Simulation summary

amorphous 1:3:6 indium-gallium-zinc oxide, Zn atom (bonded to 4 O; 3.61 Å from the defect) at an O vacancy holding one H (charge -1; as H on metal; the missing O was bonded to 1 Ga and 3 Zn; nearest metals Ga at 1.8 Å, Zn at 2.0 Å, Zn at 2.0 Å, Zn at 2.6 Å and In at 3.3 Å); r2SCAN (remark: not checked against measurements; a learned potential made the glass; it may ionize in a larger cell; metals trap two of the electrons, and in HSE06 such forms are almost never as stable as charge +1; without the cell's charged background, about 0.2 eV higher per unit of positive charge; with the core hole its sign may differ); initial-state Zn 1s binding-energy shift (relative to its element's mean in the defect-free film) 0.17 eV; initial-state Zn 1s binding-energy shift (relative to the same atom without the defect) 0.16 eV
SF6 on Si0.5Ge0.5(100) with Si–OH and Ge–H on every dimer, arranged on alternate sides of the row, non-dissociative adsorption, θ = 0.82 nm⁻²; rev-vdW-DF2//r2SCAN+rVV10 (remark: not checked against measurements; one random arrangement of the alloy; at best metastable, as a reacted form is lower in r2SCAN+rVV10); adsorption energy (negative if bound) -0.20 eV
MgO (magnesia), vacant Mg site paired with Ti incorporated on the Mg sublattice (VMg–TiMg), lowest-energy configuration for each charge state; HSE06 (remark: not checked against measurements); change in formation energy at a hydrostatic volume change of -1.5% (charge 0) 12 meV; change in formation energy at a hydrostatic volume change of +1.5% (charge 0) -16 meV; change in formation energy at -2% biaxial strain in the (001) plane in the most favourable orientation (charge 0) -56 meV; change in formation energy at +2% biaxial strain in the (001) plane in the most favourable orientation (charge 0) -77 meV; change in formation energy at -1% strain under uniaxial stress along [110] in the most favourable orientation (charge 0) -16 meV; change in formation energy at +1% strain under uniaxial stress along [110] in the most favourable orientation (charge 0) -15 meV
Ge adatom on Pt(111); r2SCAN+rVV10 (remark: this method missed its lab check on barriers; the program warned about an electronic state); hopping diffusion barrier in the easiest direction 0.273 eV
Si3Ge (P-4m2) with Bi on 3.12% of the Ge sites (3.8×10²⁰ cm⁻³), ordered alloy, periodic array of neutral dopants, at the undoped r2SCAN lattice, no spin-orbit coupling; HSE06 on r2SCAN geometries (remark: not checked against measurements); shift of the valence band edge on doping (aligned at the host's cores) -0.012 eV; spectral weight kept by the valence band edge 100 %; share of the valence band edge on Bi 1.4 %; shift of the conduction band edge on doping (aligned at the host's cores) -0.157 eV; spectral weight kept by the conduction band edge 87 %; share of the conduction band edge on Bi 8.2 %
rock-salt TaC (Fm-3m), Be on Ta's site; r2SCAN (remark: not checked against measurements); relaxation volume -2.6 Å³; slope of the formation energy with tensile biaxial strain in the (001) plane 90 meV/%; slope of the formation energy with tensile strain under uniaxial stress along [100] 38 meV/%
bare Mo(110) substrate, ordered monolayer of the thiol C7H8S (R-SH → RS* + ½ H2, R = benzyl), surface density 3.58 molecules per nm², 1 in each cell; rev-vdW-DF2 (remark: this kind of calculation missed its lab check); monolayer thickness (from the uncoated surface's top atom to the molecules', not counting H) 6.1 Å
IrF6 + (CH3)2NNH2 → Ir(CH3N(CH3)NH)F5 + HF (protonolysis, gas phase); ωB97M-V//ωB97X-D3(BJ) (remark: this method missed its lab check on activation energies; strong spin-orbit coupling is left out); activation enthalpy at 298 K (from separated reactants, quartet path) -91.5 kJ/mol
the transition state of the gas-phase protolysis SnCl4 + HN(CH3)2 → Sn(N(CH3)2)Cl3 + HCl, singlet path; ωB97X-D3(BJ); H-Cl distance (forming bond) 1.42 Å; H-Cl Mayer bond order (forming bond) 0.76
BAs (space group F-43m) doped with Cd to 2.3×10²¹ cm⁻³ (6.25% substitution of B), periodic charge-neutral doping, pristine r2SCAN lattice constants; r2SCAN (remark: not checked against measurements); change from spin-orbit coupling in the Fermi level's depth in the band (undoped host with as many holes in rigid bands) 0.065 eV
ZnO (zinc(II) oxide), Sn incorporated on the Zn sublattice paired with Mg incorporated on the Zn sublattice (SnZn–MgZn), charge +1, spin 1/2, about Cs symmetry, nucleus: Sn with 4 O at 2.02 to 2.03 Å, part of the defect and with the most spin; PBEsol on HSE06 geometries (remark: probably depends on the cell's size; the isotropic part lacks core polarization); isotropic ¹¹⁹Sn hyperfine coupling a -5641 MHz; axial ¹¹⁹Sn hyperfine coupling b (A∥ = a + 2b) -0.05 MHz
adsorbate-free W(110), surface W atom (bonded to 10 W, and to Al of the adsorbate; level with the adsorbate-free surface's top heavy atom; one of 2 alike) beside the adsorbed product of the step AlHMe2 → AlMe2* + H*, coverage 0.88 × 10¹⁴ cm⁻²; r2SCAN+rVV10 (remark: the product may have lower forms); shortest bond length W-W 2.67 Å; longest bond length W-W 3.24 Å; bond length W-Al (to the adsorbate) 2.67 Å
4H-SiC (P63mc), As on Si's site next to Ti on Si's site, 4H polytype, charge 0, spin 1/2, on the hexagonal site of Si and the quasi-cubic site of Si, about Cs symmetry, nucleus: Ti with 4 C at 2.01 to 2.13 Å, part of the defect and with the most spin; r2SCAN on HSE06 geometries (remark: transition-metal guests' couplings missed their lab check; much of the isotropic part may be the PAW potential's error; the orbital term is left out, and may be large; in a test radical the isotropic part was over 25% off the all-electron value); isotropic ⁴⁷Ti hyperfine coupling a 12.6 MHz
amorphous 2:1:1 indium-gallium-zinc oxide, O atom (bonded to 2 In, 1 Ga and 1 Zn at 1.95 to 2.30 Å) (the higher in coupling of 2 such), pristine structure from quench run 8; HSE06 on r2SCAN geometries (remark: such values missed their lab check; a learned potential made the glass); quadrupole coupling C_Q of ¹⁷O -1.54 MHz
HCHO* → HCO* + H*, Rh(111), 2.5 Me-amd nm⁻² precoverage, 1.57 nm² cell, Me-amd: N,N'-dimethylacetamidinate; rev-vdW-DF2 (remark: not checked against measurements); reaction energy (each species adsorbed separately) -0.55 eV
polar Pca2₁ phase of ZrO2 with 12.5 cat.% Sc and 6.25 cat.% W, fully relaxed, single Zr26Sc4W2O64 SQS; r2SCAN (remark: not checked against measurements); Hill bulk modulus 173 GPa; Hill shear modulus 95 GPa
monoclinic hafnium dioxide (P2_1/c, No. 14), W incorporated on the Hf sublattice paired with S incorporated on the O sublattice (WHf–SO), charge -1, spin 3/2, on the O site with 3 Hf at a mean 2.08 Å, about C1 symmetry, nucleus: S with 1 W at 2.29 Å and 2 Hf at 2.40 to 2.49 Å, part of the defect, 2.29 Å from the atom with the most spin; DD-PBE0 on HSE06 geometries (remark: the isotropic part lacks core polarization); isotropic ³³S hyperfine coupling a -3.66 MHz; axial ³³S hyperfine coupling b (A∥ = a + 2b) -0.99 MHz
cubic BaF2 (barium fluoride) (Fm-3m, No. 225), fluorite structure, uniaxial tension along [100], all other stress components relaxed; r2SCAN (remark: past the first instability in r2SCAN); strain energy (at 32.5% tensile strain) 438.1 meV/atom; strain energy (at 35% tensile strain) 506.7 meV/atom; strain energy (at 37.5% tensile strain) 579.2 meV/atom; strain energy (at 40% tensile strain) 655.0 meV/atom; strain energy (at 42.5% tensile strain) 733.8 meV/atom; strain energy (at 45% tensile strain) 815.1 meV/atom
amorphous indium-zinc oxide (1:3 In:Zn), Zn atom (neighbours O at 1.97, 1.99, 2.00 and 2.00 Å; nearest metal Zn at 2.75 Å), pristine structure from quench run 6; r2SCAN ΔSCF (remark: not checked against measurements; a learned potential made the glass); core-level Zn 2p binding-energy shift (relative to its element's mean in the defect-free film) -0.29 eV
amorphous gallium-zinc oxide (2:1 Ga:Zn), O atom (bonded to 2 Ga and 1 Zn; 2.90 Å from the defect) at interstitial H (charge +1; as a hydroxyl; nearest metals Ga at 2.4 Å, Ga at 2.5 Å, Zn at 2.5 Å, Ga at 2.6 Å and Ga at 3.4 Å); r2SCAN (remark: such values missed their lab check; a learned potential made the glass; includes a lasting rearrangement of the glass); quadrupole coupling C_Q of ¹⁷O 6.38 MHz; field-gradient asymmetry η 0.50
polar Pca2₁ phase of HfO2 with 12.5 cat.% Y and 6.25 cat.% Mo, fully relaxed, single Hf26Y4Mo2O64 SQS; r2SCAN (remark: not checked against measurements); lattice constant a 5.297 Å; lattice constant b 5.068 Å; lattice constant c 5.092 Å
vacancy on the Ga site near the interface of SiO2 on both polar surfaces of Al0.25Ga0.75N, d = 5.8 Å from interface 1 on the Al0.25Ga0.75N side, metal-polar Al0.25Ga0.75N (0001) contacting SiO2, 4×N coordination; HSE06 (remark: one site in one model; not converged with the cell's size; an unsure charge correction; this method missed its lab check); transition level above valence band of Al0.25Ga0.75N (-1/-2) 1.94 eV; transition level below conduction band of Al0.25Ga0.75N (-1/-2) 1.78 eV; transition level above valence band of amorphous SiO2 (-1/-2) 2.84 eV; transition level below conduction band of amorphous SiO2 (-1/-2) 4.64 eV; transition level above valence band of Al0.25Ga0.75N (-2/-3) 2.29 eV; transition level below conduction band of Al0.25Ga0.75N (-2/-3) 1.43 eV
gaseous CHFI2, name: fluorodiiodomethane; binary-encounter-Bethe (BEB) theory on G0W0 levels//ωB97X-D3(BJ) (remark: not checked against measurements); electron energy at the peak of the ionization cross section 63 eV
1T-HfS2 (P-3m1), Pt on Hf's site, in the growth that favours it most, with chemical potentials relative to the elements of -0.74 eV for Pt and -4.82 eV for Hf; r2SCAN+rVV10 with HSE06 band edges (remark: not checked against measurements); formation energy with Fermi level at valence band top (charge 0) 0.85 eV; formation energy with Fermi level at valence band top (charge -1) 2.56 eV; formation energy with Fermi level at valence band top (charge -2) 4.38 eV; formation energy with Fermi level in mid gap 0.85 eV